Simulation summary

Crystal	Space group	Case	Functional	Remark	Result
NbTaTi2C3	R3m, No. 160	-	HSE06	-	density of states within about 0.2 eV of the Fermi level 0.422 states/eV per atom
Sn2Pb3S3Te2	Cm, No. 8	substitutional As on the S site (next to 5 Pb and 1 Sn), 1 out of 9	optPBE-vdW	doubtful: it includes the strain energy of another functional's geometry	substitution energy 1.61 eV
Hf3Co4Ge2Si2	C2/m	-	PBEsol	-	density of states within about 0.4 eV of the Fermi level 0.644 states/eV per atom
spinel CdIn2O4	Fd-3m	-	N12-SX	-	calculated widest gap near the Fermi level 2.689 eV; calculated gap between filled and empty levels 2.689 eV
PdScP	P31m, No. 157	substitutional Pt on the Pd site, 1 out of 9	PBEsol	-	substitution energy -0.01 eV
InAl4BAs6	P3m1	Zn substituting for In, 1 in 4	r²SCAN+rVV10	doubtful: it includes the strain energy of another functional's geometry	substitution energy -0.15 eV
Ga3AgPt4Ca2	P-4m2, No. 115	neutral Ga-site vacancy (8-fold site), simulation box of 30 atoms	PBEsol	-	density of states within about 0.4 eV of the Fermi level 0.333 states/eV per atom
Cu6Mg6Ca	P6/mmm, No. 191	neutral Cu-site vacancy, simulation box of 39 atoms	BEEF-vdW	-	density of states within about 0.4 eV of the Fermi level 0.408 states/eV per atom
SnCuAuAg	P3m1, No. 156	-	PET-OMat-S (machine-learned potential)	-	formation energy 0.03 eV per atom
CuAu-type InCuS2	-	substitutional Ti on the In site, 1 out of 8	PBEsol	-	substitution energy -1.15 eV
In7Te10	R32, No. 155	substitutional Ti on the In site (site 1 of 3), 1 out of 14	HISS	doubtful: the run may have ended in a false, metastable or unconverged electronic or spin state	calculated widest gap near the Fermi level 1.685 eV; net spin moment of the cell 1 μB; largest spin moment on one atom 1.651 μB
ordered Ba0.5Sr0.5Al2O4	Imm2, No. 44	neutral O-site vacancy (site 3 of 3), simulation box of 28 atoms	TM	-	calculated widest gap near the Fermi level 3.115 eV; calculated gap between filled and empty levels 3.115 eV